{"formula": "β-Ga2O3", "sg": "C2/m", "case": "Ca on Ga's site, charge +1, spin 1, on the Ga site with 6 O at a mean 2.00 Å, about C1 symmetry, nucleus: Ga with 4 O at 1.81 to 1.88 Å, 4.99 Å from the atom with the most spin", "xc": "DD-PBE0 on HSE06 geometries", "remark": "the isotropic part lacks core polarization", "isotropic hyperfine parameter a(⁶⁹Ga) [MHz]": -27.9, "⁶⁹Ga anisotropic hyperfine parameter b (A∥ = a + 2b) [MHz]": -0.36}
{"formula": "hexagonal GaN", "case": "iron at the gallium position next to scandium at the gallium position (FeGa–ScGa), charge 0, spin 5/2, about C1 symmetry, nucleus: Ga with 4 N at 1.94 to 1.96 Å, 3.2 Å from the atom with the most spin", "xc": "r2SCAN on HSE06 geometries", "remark": "the isotropic part lacks core polarization; in a test radical the isotropic part was over 25% off the all-electron value", "isotropic hyperfine parameter a(⁶⁹Ga) [MHz]": 8.14, "⁶⁹Ga anisotropic hyperfine parameter b (A∥ = a + 2b) [MHz]": 1.21}
{"formula": "zinc-blende GaAs", "sg": "F-43m", "case": "platinum interstitial (Pt_{i}), charge +1, spin 1/2, about C1 symmetry, nucleus: Ga with 4 As at 2.41 to 2.75 Å and 1 Pt at 2.49 Å, 2.75 Å from the atom with the most spin", "xc": "DD-PBE0 on HSE06 geometries", "remark": "the isotropic part lacks core polarization", "isotropic hyperfine parameter a(⁶⁹Ga) [MHz]": -12.8, "⁶⁹Ga anisotropic hyperfine parameter b (A∥ = a + 2b) [MHz]": -2.45}
{"formula": "zinc-blende GaP", "sg": "F-43m", "case": "N on P's site next to Si on Ga's site, charge 0, spin 1/2, about Cs symmetry, nucleus: Ga with 4 P at 2.35 to 2.42 Å, 4.08 Å from the atom with the most spin", "xc": "PBEsol on HSE06 geometries", "remark": "probably depends on the cell's size; rough, as it's sensitive to the k-mesh; the isotropic part lacks core polarization", "isotropic hyperfine parameter a(⁶⁹Ga) [MHz]": 60.2, "⁶⁹Ga anisotropic hyperfine parameter b (A∥ = a + 2b) [MHz]": 2.17}
{"formula": "InGaZnO4", "sg": "P2/m", "case": "Ga on Zn's site next to Li on Zn's site, Ga and Zn ordered in rows, charge +1, spin 1/2, about C1 symmetry, nucleus: Ga with 5 O at 1.87 to 2.12 Å, 1.92 Å from the atom with the most spin", "xc": "DD-PBE0 on HSE06 geometries", "remark": "the isotropic part lacks core polarization", "isotropic hyperfine parameter a(⁶⁹Ga) [MHz]": -80.8, "⁶⁹Ga anisotropic hyperfine parameter b (A∥ = a + 2b) [MHz]": -1.20}